- PbMgSeTe (P4mm): PBEsol lowest zone-center optical phonon frequency (negative if imaginary) -85.11 cm⁻¹
- YPt3B2 (P6/mmm): PBEsol lowest zone-center optical phonon frequency (negative if imaginary) -74.05 cm⁻¹
- C10H4Br2N4S4 (P21/c), at 2 GPa: r²SCAN+D3(BJ) lowest zone-center optical phonon frequency (negative if imaginary) 39.90 cm⁻¹
- Hf4V5 (I4/mmm): PET-OMat-S (machine-learned potential) lowest zone-center optical phonon frequency (negative if imaginary) -30.84 cm⁻¹
- Ba4Mg3Cd (P4/mmm): PBEsol lowest zone-center optical phonon frequency (negative if imaginary) 38.54 cm⁻¹
- titanium palladium germanide (TiPdGe) (P6̄m2): SevenNet-0 (machine-learned potential) lowest zone-center optical phonon frequency (negative if imaginary) 79.05 cm⁻¹
- ordered Mg₀.₂Hg₀.₈S₀.₆Se₀.₄ (R3m): PBEsol lowest zone-center optical phonon frequency (negative if imaginary) 18.45 cm⁻¹
- CaTeSe₂ (P4mm): PET-OMat-S (machine-learned potential) lowest zone-center optical phonon frequency (negative if imaginary) 13.59 cm⁻¹
- Al6NP4As (P3m1): PBEsol lowest zone-center optical phonon frequency (negative if imaginary) 54.24 cm⁻¹
- Mn3NP (Cmcm): r²SCAN (remark: doubtful) lowest zone-center optical phonon frequency (negative if imaginary) 142.1 cm⁻¹
- InSbS2 (C2/m): PET-MAD-S 1.6 (machine-learned potential) lowest zone-center optical phonon frequency (negative if imaginary) -31.76 cm⁻¹
- tungsten hafnium oxide (WHf₃O₈) (Immm): PET-OMat-S (machine-learned potential) lowest zone-center optical phonon frequency (negative if imaginary) -320.5 cm⁻¹
- rubidium sodium cobalt hydride (Rb₂NaCoH₆) (P3̄m1): AM05 lowest zone-center optical phonon frequency (negative if imaginary) 61.89 cm⁻¹
- intermetallic Mg₂RhAl (P6₃/mmc): PET-OMat-S (machine-learned potential) lowest zone-center optical phonon frequency (negative if imaginary) 94.82 cm⁻¹
- calcium cadmium oxide (CaCd₂O₃) (Cmmm): PBEsol lowest zone-center optical phonon frequency (negative if imaginary) -214.5 cm⁻¹
- yttrium ruthenium zinc germanide (Y₃RuZn₃Ge₂) (P6̄2m): PET-MAD-S 1.6 (machine-learned potential) lowest zone-center optical phonon frequency (negative if imaginary) 100.4 cm⁻¹
- lead manganese cadmium fluoride (PbMnCdF₆) (P312): PET-OMat-S (machine-learned potential) lowest zone-center optical phonon frequency (negative if imaginary) 67.50 cm⁻¹
- ordered Hg₀.₂Mg₀.₄Zn₀.₄S₀.₂Te₀.₈ (P1): SevenNet-0 (machine-learned potential) lowest zone-center optical phonon frequency (negative if imaginary) 28.19 cm⁻¹
- calcium bismuth zirconium oxide (CaBi₂ZrO₆) (P6̄m2): SevenNet-l3i5 (machine-learned potential) lowest zone-center optical phonon frequency (negative if imaginary) -163.7 cm⁻¹
- Si₃As₄ (P4̄3m): PET-MAD-S 1.6 (machine-learned potential) lowest zone-center optical phonon frequency (negative if imaginary) 97.82 cm⁻¹
- intermetallic TiAu₆Al₆ (Immm): EAM (force field) (remark: doubtful: it relaxed to a cell whose proportions differ from the given one's by over 8%) lowest zone-center optical phonon frequency (negative if imaginary) -41.72 cm⁻¹
- calcium copper arsenide (CaCuAs) (P6̄m2): PET-OMAD-S (machine-learned potential) lowest zone-center optical phonon frequency (negative if imaginary) 102.1 cm⁻¹
- intermetallic Zr₂TiAg₃ (P4/mmm): PBEsol lowest zone-center optical phonon frequency (negative if imaginary) 72.34 cm⁻¹
- Sr₂CaMgCu₄As₄ (C2/m): PBEsol lowest zone-center optical phonon frequency (negative if imaginary) 66.88 cm⁻¹
- titanium tin selenide (Ti₂SnSe₆) (P3̄1m): rev-vdW-DF2 lowest zone-center optical phonon frequency (negative if imaginary) 38.89 cm⁻¹
- scandium sodium tin sulfide (ScNaSnS₄) (Imma): PET-OMat-S (machine-learned potential) lowest zone-center optical phonon frequency (negative if imaginary) 60.50 cm⁻¹
- thallium silver selenide (TlAgSe) (P4/nmm): LDA lowest zone-center optical phonon frequency (negative if imaginary) 32.05 cm⁻¹
- ordered In₀.₇₅Ga₀.₂₅P (Amm2): PBEsol lowest zone-center optical phonon frequency (negative if imaginary) 51.43 cm⁻¹
- Ba2PdTe (R-3m): PBEsol lowest zone-center optical phonon frequency (negative if imaginary) 60.79 cm⁻¹
- intermetallic Ba₄CuAuBi₂ (P4/mmm): PBEsol lowest zone-center optical phonon frequency (negative if imaginary) 30.97 cm⁻¹
- intermetallic MnCr₆Al₆ (Immm): PET-OMat-S (machine-learned potential) lowest zone-center optical phonon frequency (negative if imaginary) 63.73 cm⁻¹
- Cu2HfSSe2 (C2/m): MACE-MPA-0 (machine-learned potential) lowest zone-center optical phonon frequency (negative if imaginary) 43.94 cm⁻¹